compound, symmetry, method, remark, result
RBBF, R3̄c, r²SCAN, -, highest phonon frequency 1414 cm-1; highest longitudinal phonon frequency at gamma 1398 cm-1; mean phonon frequency 521 cm-1; Debye temperature of the mean phonon frequency 1000 K; widest phonon gap 243 cm-1; zero point energy 97.0 meV/atom
Ca₄Mg₃H₁₄, P6̄2m, r²SCAN, -, strongest Raman line 1269 cm-1; strongest Raman line percent of area 53; strongest Raman line efficiency 150 ×10⁻⁹ per cm per sr; total Raman efficiency 280 ×10⁻⁹ per cm per sr; mean electronic permittivity 4.02
MnGa₂Cl₈, Pc, r2SCAN+U+rVV10, -, calculated least direct gap 4.29 eV
Zn8TeSe7, F-43m, r²SCAN, signs depend on the cell's orientation, ions' part of the Pockels coefficient (r41) 0.18 pm/V